| Crystal | System | Theory | Remark | Result |
|---|---|---|---|---|
| uncharged 180° DW, SnS-type monolayer GeS | at +4% strain along the armchair axis with the other axis held, started on a row with an upper metal, two walls per 10 cells | DFT (LDA) | not checked against measurements; the wall may be at a saddle, and functionals differ widely | domain wall energy (negative if stripe domains are favored) 88.51 meV/Å; wall width from the steepest gradient between rows 5.4 Å; max. polar off-centering between DWs divided by the monodomain value 0.99 |
| uncharged 180° domain wall in the SnS-prototype PbGeS<sub>2</sub> monolayer with germanium and sulfur above and lead and sulfur below | walls begun at an upper-metal row, 10 cells per period with two walls | r2SCAN+rVV10 | not checked against measurements; the wall may be at a saddle, and functionals differ widely | domain wall energy (negative if stripe domains are favored) 86.39 meV/Å; wall width from the steepest gradient between rows 6.3 Å; max. polar off-centering between DWs divided by the monodomain value 1.15 |
| uncharged 180° domain wall in an SnS-type monolayer of Sn2STe (Sn and S above, Sn and Te below) | walls begun at an upper-metal row, 10 cells per period with two walls | r2SCAN+rVV10 | not checked against measurements; the wall may be at a saddle, and functionals differ widely | domain wall energy (negative if stripe domains are favored) 72.15 meV/Å; wall width from the steepest gradient between rows 7.3 Å; max. polar off-centering between DWs divided by the monodomain value 1.09 |
| uncharged 180° domain wall in the SnS-prototype PbGeSe<sub>2</sub> monolayer with germanium and selenium above and lead and selenium below | walls begun at an upper-metal row, 10 cells per period with two walls | DFT (LDA) | not checked against measurements; the wall may be at a saddle, and functionals differ widely | domain wall energy (negative if stripe domains are favored) 35.88 meV/Å; wall width from the steepest gradient between rows 6.5 Å; max. polar off-centering between DWs divided by the monodomain value 1.08 |
| an uncharged 180° domain wall in an SnS-type monolayer of SiSe | started on a row with an upper metal, two walls per 10 cells | r2SCAN+rVV10 | not checked against measurements; the wall may be at a saddle, and functionals differ widely | domain wall energy (negative if stripe domains are favored) 274.08 meV/Å; wall width from the steepest gradient between rows 3.8 Å; max. polar off-centering between DWs divided by the monodomain value 1.07 |
| uncharged 180° domain wall in the SnS-prototype PbSnSe<sub>2</sub> monolayer with tin and selenium above and lead and selenium below | wall started between rows of atoms, periodic cell of 6 unit cells holding two walls | r2SCAN+rVV10 | not checked against measurements; the wall may be at a saddle, and functionals differ widely | domain wall energy (negative if stripe domains are favored) 13.81 meV/Å; max. polar off-centering between DWs divided by the monodomain value 0.70 |
| uncharged 180° domain wall in an SnS-type monolayer of Pb2STe (Pb and S above, Pb and Te below) | started on a row with a lower metal, two walls per 10 cells | DFT (LDA) | not checked against measurements; the wall may be at a saddle, and functionals differ widely | domain wall energy (negative if stripe domains are favored) 13.68 meV/Å; wall width from the steepest gradient between rows 6.0 Å; max. polar off-centering between DWs divided by the monodomain value 1 |
| an uncharged 180° domain wall in an SnS-type monolayer of SnGeSe2 (Ge and Se above, Sn and Se below) | started between two rows, two walls per 10 cells | DFT (PBEsol) | not checked against measurements; the wall may be at a saddle, and functionals differ widely | domain wall energy (negative if stripe domains are favored) 29.86 meV/Å; wall width from the steepest gradient between rows 6.7 Å; max. polar off-centering between DWs divided by the monodomain value 0.98 |